DFT results

| formula | symmetry | system | method | remark | result | experimental value |
|---|---|---|---|---|---|---|
| GeSi5N8 | I-4 | Ce substituting for Si (site 2 of 2), 1 in 10 | DFT-PBE | - | substitution energy E_sub 0.33 eV | - |
| ordered Hf0.5Ti0.5O2 | I-4m2 | - | HSE03 | - | theoretical band gap Eg 3.42 eV | Hf0.5Ti0.5O2 (orthorhombic, Pbcn): optical gap = 3.42 eV (nanostructure, nanocrystalline sputtered film, allowed indirect transition, optical transmission) |
| MgS4Sc2 thiospinel | - | neutral Mg monovacancy (V(Mg)), vs. pure elements, 28 atoms/cell | DFT (LDA) | - | formation energy 5.11 eV | - |
| AgAl3 (111) surface | Pm-3m | 7.0 Å slab | DFT-PBE | - | density of states within about 0.2 eV of the Fermi energy 0.375 states/eV per atom | - |
| YInGa4Al2N8 | Cm | - | MACE-MPA-0 (machine-learned potential) | - | average volume per atom 12.6 A^3/atom | - |
| wurtzite CdO (11-20) surface | - | 3.6 Å slab | PBE+D3 | - | E_vac − E_CBM 4.69 eV | - |
| 2H-MoTe2 | P63/mmc | neutral Mo-on-Te antisite defect (Mo(Te)), biaxially strained by +1% in the (0001) plane, supercell of 24 atoms, molybdenum-rich | rev-vdW-DF2 | doubtful | formation energy 3.81 eV | - |
| TaVP2 | Imm2 | (010) surface, 6.6 Å film | DFT (r2SCAN) | - | theoretical band gap Eg 0.00 eV | - |
| MgO2Pb | P4mm | - | r2SCAN+rVV10 | - | theoretical minimum direct band gap 2.667 eV | - |
| SiO2 | - | (0001) film, about 7 Å thick, with Se for the outermost O | HSE06@PBE | - | E_vac − E_CBM 3.70 eV | - |
| ordered In0.5Ga0.5S0.5Se0.5 | R3m | atomically thin sheet, number of layers: 3 | DFT (LDA) | doubtful | VBM depth below vacuum 6.17 eV | - |
| As5Ga6Sb | P1 | - | DFT (r2SCAN) | - | lattice parameter a 4.065 Å; lattice constant b 7.039 Å; unit-cell edge length c 10.75 Å | - |